First-principles data

AsIn8N7 [R3] was studied in GFN1-xTB (tight binding) (remark: doubtful: it relaxed to a cell whose proportions differ from the given one's by over 8%), where its bulk modulus B equals 72 GPa.

Within PET-OMat-S (machine-learned potential), HfRuN2 [P4/mmm] is found to have a bulk modulus B of 263 GPa.

Within PET-OMat-S (machine-learned potential), Co2NiAl [C2/m] is found to have a bulk modulus B of 167 GPa.

Fe7CoPtNi5 [P4mm] was studied in EAM (force field), where its bulk modulus B equals 143 GPa.

YN [P63/mmc] was studied in MACE-MPA-0 (machine-learned potential), where its bulk modulus B equals 104 GPa.

tin monosulfide [P-6m2] was studied in MACE-MPA-0 (machine-learned potential), where its bulk modulus B equals 48 GPa. In the lab, SnS (alpha) shows a bulk modulus of 36.6 GPa.

InNiSn [F-43m] was studied in PBEsol, where its bulk modulus B equals 94 GPa.

Within r2SCAN+rVV10, Ba2GeO6Zr [Amm2] is found to have a bulk modulus B of 130 GPa.

Within PET-OMAD-S (machine-learned potential), C2GePb3 [P3m1] is found to have a bulk modulus B of 60 GPa.

R8 tin [R-3] was studied in r²SCAN, where its bulk modulus B equals 40 GPa. In experiments on Sn (I41/amd), the bulk modulus is 56.82 GPa (diamond anvil XRD).

CoFeO8W2 [P2] was studied in MACE-MPA-0 (machine-learned potential), where its bulk modulus B equals 135 GPa.

Within PET-MAD-S 1.6 (machine-learned potential), Ge4PtSe2Te3 [Cm] is found to have a bulk modulus B of 49 GPa.